Computed values

## GaNaTe₂ in I4/mcm
PET-MAD-S 1.6 (machine-learned potential) results
V/N: 29.0 Å³ per atom

## InAlPSb in R3m, Te$_{Sb}$ center, substituted fraction x = 1/7
DFT (PBEsol) results
remark: doubtful: it includes the strain energy of another functional's geometry
substitution energy E$_{sub}$: -0.15 eV

## PbTaSi$_2$C$_2$Ge$_2$ in P2
PET-MAD-S 1.6 (machine-learned potential) results
V/N: 18.1 Å³ per atom

## ScTaB$_4$ in Pmmm
r2SCAN meta-GGA results
remark: doubtful: it includes the strain energy of another functional's geometry
enthalpy of formation: -0.94 eV atom⁻¹

## low-temperature covellite (CuS)
DFT (PBE) results
calculated bandgap: 0.00 eV

## CdMnTi$_2$O$_6$ in Pc
DFT (PBEsol) results
remark: not the ground state
largest on-site spin moment: 3.947 μB

## YNbO$_4$ (001) surface in P2$_1$, 10.6-Å-thick slab
DFT (PBE) results
EA: 0.90 eV

## CrFeNiCu (110) surface in P4mm, 3.4-Å-thick slab
DFT (PBE) results
remark: doubtful: it includes the strain energy of another functional's geometry
surface energy γ: 2.08 J m-2